DFT results

tetragonal spinel copper manganite, (101) surface plane, half a plane of Mn termination above Cu by DFT-r2SCAN => Mn magnetic moment (topmost sites, within atomic spheres) 3.75 μB
HfNb2C3 (P-3m1), (10-11) surface plane, half a plane of C termination above Hf and, on the other side, half a plane of C termination above Nb, C and Nb by DFT-r2SCAN => surface energy γ̄ (mean of top and bottom surfaces) 2.40 J m⁻², isotropic part of the mean tensile surface stress 1.4 N/m
wurtzite AlN (P63mc), B on Al's site next to Be on Al's site by PBE0 => (0/−) charge transition level above the VBM 1.89 eV
Ga2GeO5 (Cmcm), interstitial O by r2SCAN with HSE06 band edges => (0/2−) charge transition level above the VBM 2.39 eV, (0/2−) charge transition level below the CBM 2.16 eV
InGaS3 (Cmc21) by r2SCAN+rVV10 => layer thickness z_max − z_min from atomic coordinates 7.12 Å, bulk layer spacing d 9.62 Å, shortest interlayer contact 3.74 Å
ScRhAs (P-62m), (11-21) surface plane, RhAs termination above Sc by DFT-r2SCAN => work function 4.05 eV
Mg2HgCdSe4 (I-42m), In_Cd, in the growth environment that most promotes this defect by r2SCAN+rVV10 with HSE06 band edges => formation energy ΔE_f with the Fermi level at the center of the bandgap -0.26 eV
Na4MoO2N2 (P-1), (011) surface plane, Na termination above Na and N, from the bulk band edges by DFT-HSE06 => VBM depth below vacuum 3.99 eV
Ca2PtSnO6 (P21/c), La on Ca's site by r2SCAN with HSE06 band edges (remark: further charges may be stable) => unpaired-spin count for q = +1 0.00, unpaired-spin count for q = 0 1
TbCo4B (P6/mmm), (10-11) surface plane, Tb termination above Co by DFT-r2SCAN => work function 3.19 eV
BeSnP2 (I-42d), P vacancy by r2SCAN with HSE06 band edges => unpaired-spin count for q = +1 0.00, unpaired-spin count for q = 0 1, unpaired-spin count for q = -1 0.00
Ag2MgSnSe4 (I-4), V_Se by r2SCAN+rVV10 with HSE06 band edges (remark: further charges may be stable) => unpaired-spin count for q = +2 0.00, unpaired-spin count for q = +1 1, unpaired-spin count for q = 0 0.00
ε-Cu3Sn (Pmmn), isolated Sr impurity by DFT-r2SCAN (remark: it replaces Sn; with a chemical potential of 0.0 eV for the replaced atom) => heat of solution with respect to the pure elemental solute 0.95 eV
CaSb2O4 (C2/m), (60-1) surface plane, half a plane of Sb termination above O, O, O, half a plane of Sb, Ca, half a plane of Sb, O, O, O, O, O, half a plane of Sb and Ca by r2SCAN+rVV10 => surface energy σ 0.37 J m⁻²
ordered Mg0.5Zn0.5Se (Pmn21), Se_Zn, in the growth environment that most promotes this defect by r2SCAN+rVV10 with HSE06 band edges => formation energy ΔE_f with the Fermi level at the center of the bandgap 1.59 eV
Sr5Al2As6 (Pbam), (010) surface plane, Sr termination above As by r2SCAN+rVV10 => work function 2.03 eV